{"formula": "(301) SeSn3Te2 surface", "sg": "Pnma, orthorhombic", "xc": "r²SCAN", "surface energy [J/m^2]": 0.17}
{"formula": "(210) Al4NaO27Re4W3 surface", "sg": "Pmc21, orthorhombic", "xc": "r²SCAN", "surface energy [J/m^2]": 1.14}
{"formula": "Cu5S2Cl3", "sg": "C2", "case": "(110) surface", "xc": "r²SCAN", "remark": "perhaps lowered by a distortion", "surface energy [J/m^2]": 0.26}
{"formula": "PbTiO3", "sg": "Cmcm", "case": "(001) surface", "xc": "r²SCAN", "surface energy [J/m^2]": 0.77}
{"formula": "(211) La6Ni3P16Pd3S surface", "sg": "P-43n, cubic", "case": "no spin", "xc": "r²SCAN", "surface energy [J/m^2]": 1.13}
{"formula": "Bi2SbAs", "sg": "Fd-3m", "case": "(111) surface", "xc": "r²SCAN+rVV10", "remark": "perhaps lowered by a distortion", "surface energy [J/m^2]": 0.48}
{"formula": "Rb3ReO5 (rubidium rhenium oxide)", "sg": "P212121, orthorhombic", "case": "(010) slab", "xc": "r²SCAN", "surface energy [J/m^2]": 0.15}
{"formula": "(311) GeHf2N4 surface", "sg": "Fd-3m, cubic", "xc": "r²SCAN", "surface energy [J/m^2]": 1.76}
{"formula": "Ca6ZrO8 (calcium zirconium oxide)", "sg": "Fm-3m, cubic", "case": "(111) slab", "xc": "r²SCAN", "surface energy [J/m^2]": 1.58}
{"formula": "TiSn6O8", "sg": "P21/c", "case": "(100) surface", "xc": "r²SCAN", "surface energy [J/m^2]": 0.06}
{"formula": "(211) As3B4Si surface", "sg": "P-43m, cubic", "xc": "r²SCAN+rVV10", "surface energy [J/m^2]": 1.77}
{"formula": "Na2Ca2N", "sg": "R-3m", "case": "(0001) surface", "xc": "r²SCAN", "surface energy [J/m^2]": 0.26}